Q: What does r2SCAN+rVV10 give for N2 adsorbed on an amorphous Si3N4 surface carrying 4.3 NH2 and 4.3 NH groups per nm² (0.86 intact molecules per nm²) (remark: one small patch, and a learned potential made the glass; the surface is metastable, as it has a lower form)?
A: The shortest nonbonded distance from adsorbate N to surface H is 2.50 Å and the largest change in N-N bond length on adsorption is 0.000 Å.

Task: estimate the ωB97M-V//PBE0-D3(BJ) result for the gas-phase reaction Sn(iPr)(NMe2)3 + H2O → Sn(iPr)(NMe2)2(OH) + HNMe2 (remark: not checked against measurements).
Answer: reaction enthalpy at 298 K -27.0 kJ/mol, Gibbs energy of reaction at 298 K and 1 bar -38 kJ/mol, Gibbs energy of reaction at 500 K and 1 bar -46 kJ/mol and Gibbs energy of reaction at 700 K and 1 bar -55 kJ/mol

Task: estimate the r2SCAN result for an O atom (bonded to 1 In, 1 Ga and 1 Zn; to 1 In, 1 Ga and 2 Zn without the defect; 3.01 Å from the defect) at interstitial H (charge -1; as H on metal; nearest metals Ga at 1.6 Å, Zn at 1.8 Å, Zn at 2.9 Å, Zn at 3.2 Å and Zn at 3.3 Å) in InGaZnO4 in the amorphous phase (remark: such values missed their lab check; a learned potential made the glass; the structure isn't a minimum in HSE06; usually not the lowest form at this charge).
Answer: quadrupole coupling C_Q of ¹⁷O 5.45 MHz and field-gradient asymmetry η 0.23

Q: What does rev-vdW-DF2 give for the cyclo[CH2CHCHCHCHCHCHCH] ring adsorbed on Si-terminated PtSi(011) (b < a < c setting) (remark: this method missed its lab check)?
A: The formation energy (against CH4(g) and H2(g)) is 7.57 eV.

Q: What does DD-RSH-CAM give for interstitial W in anatase TiO2 [I41/amd] (remark: this charge state isn't settled)?
A: The distance from the W atom to its nearest neighbour, O (charge +6) is 1.76 Å, the distance from the W atom to its nearest neighbour, O (charge +4) is 1.90 Å, the distance from the W atom to its nearest neighbour, O (charge +3) is 1.91 Å and the distance from the W atom to its nearest neighbour, O (charge +2) is 1.94 Å.

Q: What does transition-state theory on optB88-vdW//r2SCAN+rVV10 give for the reaction Si-H* + HfCl4 → Si-HfCl3* + HCl on Si(100)-(2×1), with one H on each dimer atom (1.18 nm² cell, gas at 10 Pa) (remark: r2SCAN+rVV10 missed its lab check on sticking probabilities; with estimated vibrations)?
A: The log10 of the net rate per site in s⁻¹, ignoring competing reactions (150 °C) is -14.8, the log10 of the net rate per site in s⁻¹, ignoring competing reactions (250 °C) is -12.0, the log10 of the net rate per site in s⁻¹, ignoring competing reactions (350 °C) is -10.2 and the log10 of the net rate per site in s⁻¹, ignoring competing reactions (450 °C) is -8.8.

Task: estimate the rev-vdW-DF2 result for the reaction SiCl3N(C(CH3)(NCH3))(CH3)* → Me-amd* + SiCl3* on Si-terminated IrSi(011) (axes b < a < c) (Me-amd: N,N'-dimethylacetamidinate) (remark: not checked against measurements; a lower, chelated state may have been missed).
Answer: reaction energy (each species adsorbed separately) -1.58 eV

Q: What does ωB97M-V/SMD//B3LYP-D4 give for the aqueous cleavage of the Si-H bond of Si(SiH3)2(OH)-H (a cluster model of silicon) by F⁻ (3 further explicit waters, etchant at 1 mol/L, associative path) (remark: this method missed its lab check)?
A: The Gibbs energy barrier at 25 °C (largest rise from the reactants or any minimum reached first) is 83.9 kJ/mol, the log10 of the Eyring rate per bond in s⁻¹ (25 °C, 1 mol/L of etchant) is -1.9 and the log10 of the second-order Eyring rate constant per bond in L mol⁻¹ s⁻¹ (25 °C, dilute limit) is -1.9.

Q: What does rev-vdW-DF2 give for interstitial hydrogen just below the aluminum-terminated (110) surface of Al3Ta (H coverage 10.0 atoms/nm² (7 per cell), most weakly bound atom at its most stable site 2.15–5 Å below the surface, the rest staying adsorbed)?
A: The height of H above the clean surface's top atoms is -3.81 Å, the distance from H to the nearest Ta is 1.83 Å, the distance from H to the nearest Al is 1.97 Å, the distance from H to the nearest other H of the layer is 4.67 Å and the Bader charge of H is -1.06 e.

Q: What does HSE06 on r2SCAN geometries give for the coherent twin interface on the (111) plane in cubic aluminum arsenide (AlAs) [F-43m] (rotational twin, 2% biaxial compressive strain in-plane, periodic images 36 Å apart) (remark: not checked against measurements; a shift away from the gap comes only from the repetition)?
A: The computed band gap narrowing is -0.044 eV, the valence band edge relative to the perfect crystal's is 0.012 eV and the conduction band edge relative to the perfect crystal's is 0.056 eV.

Task: estimate the PBEsol ΔSCF on r2SCAN geometries result for a defect pair of a missing O atom and Si on the Hf site in monoclinic HZO (HfZrO4) [Pc] (polar orthorhombic phase, Hf and Zr in alternate (001) planes, charge +2, on the O site with 2 Hf at 2.04 to 2.14 Å and 1 Zr at 2.17 Å, atom: Hf with 6 O at 2.05 to 2.17 Å, 2.3 Å from the defect) (remark: such values missed their lab check, which had only other elements; the frozen core may make Hf's shifts 10 to 20% too large).
Answer: core-level Hf 4f binding-energy shift (relative to the perfect crystal) 0.45 eV

Q: What does r2SCAN + spin-orbit coupling give for B2 RhAl [Pm-3m] (remark: not checked against measurements)?
A: The squared Drude plasma energy is 24.3 eV².

Task: estimate the r2SCAN result for a N interstitial in orthorhombic zirconium disilicide (ZrSi2) [Cmcm] (remark: another form has nearly the same energy).
Answer: relaxation volume (216-site supercell) 10.9 Å³, distance from the defect atom to the nearest Si atom 1.75 Å and Bader charge of the N defect atom -2.22 e

Q: What does transition-state theory with Eckart tunneling on ωB97M-V//ωB97X-D3(BJ) give for the gas-phase abstraction Al(CH3CH(CH3)O)(CH3)2 + OH → Al(CH3CH(CH2)O)(CH3)2 + H2O (remark: in ωB97M-V at 300 °C it's limited by collisions, so only an upper bound; overstated, as the saddle lies below the reactants; the pair may be trapped as a complex)?
A: The log10 of the reaction probability per collision (100 °C, high-pressure limit) is 0.0, the log10 of the reaction probability per collision (200 °C, high-pressure limit) is 0.0, the log10 of the reaction probability per collision (300 °C, high-pressure limit) is -0.1 and the log10 of the reaction probability per collision (400 °C, high-pressure limit) is -0.3.

Task: estimate the optB88-vdW//r2SCAN+rVV10 result for the reaction [C4H9S]* + TaCl5 → Cl* + [C4H9S]TaCl4 at a full inhibitor layer of butanethiol (bound by BuSH → C4H9S* + ½ H2; 5.9 per nm²) on clean Mo(110) surface (1.54 nm² periodic slab model) (remark: not checked against measurements).
Answer: reaction energy (from the separated reactants to the adsorbed products) 1.25 eV

Task: estimate the PBEsol on HSE06 geometries result for a defect pair of an O interstitial and a F interstitial in 4H-silicon carbide [P6_3mc] (4H stacking, Q = 0 e, electron spin 1/2, symmetry ≈ Cs) (remark: this charge is never the stable one).
Answer: net spin on all the C atoms 0.77 electrons, net spin on all the F atoms 0.04 electrons, net spin on all the O atoms 0.06 electrons and net spin on all the Si atoms 0.13 electrons

Q: What does r2SCAN give for a defect pair of Sn on the Hf site and Si on the Hf site in monoclinic hafnium oxide (in the q = -2 charge state) (remark: such values missed their lab check, which had only other elements)?
A: The initial-state Hf 4f binding-energy shift from the perfect crystal (one atom 3.8 Å from the defect's centre) is -0.73 eV and the initial-state Hf 4f binding-energy shift from the perfect crystal (one atom 4.8 Å from the defect's centre) is -0.74 eV.

Task: estimate the LDA result for the 12-formula-unit anatase TiO2 cell containing 2 La_Ti and 1 oxygen vacancy (V_O) (stress-free, lowest-energy arrangement identified) (remark: the same calculation in r2SCAN+rVV10 missed its lab check; the rutile cell is probably only metastable; the rutile cell is partly reconstructed; the rutile cell can't hold a distortion that may lower it; the anatase cell is partly reconstructed; these methods wrongly put other TiO2 phases below rutile).
Answer: energy relative to the rutile phase -61.1 meV per formula unit

Q: What does ωB97M-V//ωB97X-D3(BJ) give for the gas-phase dissociative ionization e⁻ + SiMe2(NMe2) → SiMe2⁺ + NMe2 + 2 e⁻ (remark: not checked against measurements)?
A: The thermochemical threshold energy at 0 K is 10.51 eV.

Q: What does r2SCAN give for a-SiO2 of ordinary density, built by bond switching, containing one interstitial Na atom (q = 0, cell-to-cell mean) (remark: not checked against measurements; the glass is a bond-switching model; charge or spin leaves the guest in some cells)?
A: The barrier to migrate 10 Å from its lowest site is 0.31 eV.

Q: What does r2SCAN-D4//ωB97X-D3(BJ) give for the gas-phase dissociative electron attachment e⁻ + TeHF → TeH + F⁻ (remark: not checked against measurements)?
A: The thermochemical threshold energy at 0 K is 0.07 eV.

Task: estimate the r2SCAN result for polar Pca2₁ ZrO2 containing Sr on 3.12% of cation sites together with compensating O-site vacancies on 1.56% of O sites (coherently strained (001) film, -1% biaxial, disorder represented by one Zr31SrO63 quasirandom cell, single ferroelectric domain, 1-axis long, 3-axis parallel to the fluorite-referenced polarization) (remark: not checked against measurements).
Answer: elastic constant C44 85 GPa, elastic constant C55 82 GPa and elastic constant C66 118 GPa

Task: estimate the HSE06 result for F_i in a-In-Zn-O (In:Zn = 5:1) (at a site where it rests at charge -1 as a fluoride ion, with F bonded to In at 2.16 Å, In at 2.40 Å, In at 2.47 Å, In at 2.50 Å, Fermi level at the conduction band minimum, against ½F2) (remark: a learned potential made the glass; not checked against measurements; one site in one model).
Answer: formation energy (charge -1) -2.23 eV

Q: What does transition-state theory on optB88-vdW//r2SCAN+rVV10 (no better than guessing on published processes) give for the initial uptake of tricarbonyl(trimethylenemethane)ruthenium after the inhibitor trimethoxy(propyl)silane (100 Pa; a layer with a one-molecule gap in each cell wherever it stays) on bare Ru(0001) versus hydroxylated monoclinic ZrO2(-111), with 4.5 bridging OH per nm² (precursor at 10 Pa) (remark: r2SCAN+rVV10 missed its lab check on sticking probabilities; first steps on ideal surfaces, not a film's selectivity; the limits are for a further step that takes 1 s or no time; this approach missed its lab check on selectivity; uptake on Ru(0001) may be too high; uptake on ZrO2 may be too low)?
A: The lower limit of log10 of the uptake rate on Ru(0001) over that on ZrO2 (150 °C) is 0.0, the lower limit of log10 of the uptake rate on Ru(0001) over that on ZrO2 (250 °C) is 3.4, the lower limit of log10 of the uptake rate on Ru(0001) over that on ZrO2 (350 °C) is 3.5, the upper limit of log10 of the uptake rate on Ru(0001) over that on ZrO2 (150 °C) is 11.3, the upper limit of log10 of the uptake rate on Ru(0001) over that on ZrO2 (250 °C) is 11.4 and the upper limit of log10 of the uptake rate on Ru(0001) over that on ZrO2 (350 °C) is 10.2.